We ran HSE06 on r²SCAN+rVV10 geometries on Hf0.5Zr0.5O2 (polar orthorhombic Pca2₁) doped with Y on 6.25% of the cation sublattice and charge-balanced by vacancies on 1.56% of O sites ((111) film at +1% biaxial strain, one quasi-random Hf15Zr15Y2O63 cell, uniform polarization reversal with the polar and spacer layers swapping roles) and found that its calculated band gap E_g (at the transition state) is 5.23 eV.

When rock-salt MgO with 1 Be for Mg in 16 formula units ((001) film at +2% biaxial strain, space group Cm) is calculated with DFT-LDA (remark: not checked against measurements), the calculated band gap E_g is 4.65 eV.

We ran r²SCAN+rVV10 on (Al, Ta) co-doped rutile TiO2 with 1 Al and 1 Ta on Ti sites in 8 formula units (lowest arrangement found, (110) film clamped to the lattice of RuO2, space group Cm) (remark: not checked against measurements; for one orientation of the dopants) and found that its calculated band gap E_g is 2.44 eV.

We ran HSE06 on r²SCAN+rVV10 geometries on polar orthorhombic (Pca21) ZrO2 with Al on 3.12% of the cation sites, Ga on 3.12% of the cation sites and compensating vacancies on 1.56% of the O sites (stress-free, one quasi-random Zr30AlGaO63 cell) (remark: not checked against measurements) and found that its calculated band gap E_g (counting any defect levels) is 5.14 eV.